Calculated properties

Be2GaPN4 [I-42m] by HSE06 => K_HSE06 233 GPa, G_HSE06 173 GPa, Young's modulus E from the HSE06 hybrid functional 415 GPa